DFT results

crystal, symmetry, case, functional, result
Ni4CoSi10, I4/mmm, uniaxially strained by -3% along [100], GGA-PBEsol, average DOS within approximately ±0.4 eV of the Fermi level 0.234 states/eV per atom; strain energy 5.794 meV per atom; uniaxial tensile stress (negative in compression) -5.045 GPa
WMo3Se3Te5, Pm, -1.5% biaxial strain in the (001) plane, PBE+D3(BJ), average DOS within approximately ±0.4 eV of the Fermi level 0.320 states/eV per atom; strain energy 5.269 meV per atom; mean in-plane stress (negative in compression) -2.489 GPa
NiPt7Ge3Si5, Pm, (001)-plane biaxial strain: +2.4%, r2SCAN meta-GGA, average DOS within approximately ±0.4 eV of the Fermi level 0.248 states/eV per atom
NiPtTi2Si2, Pmn21, (010)-plane biaxial strain: -1.5%, BLYP, average DOS within approximately ±0.4 eV of the Fermi level 0.529 states/eV per atom; strain energy 6.182 meV per atom; mean in-plane stress (negative in compression) -4.539 GPa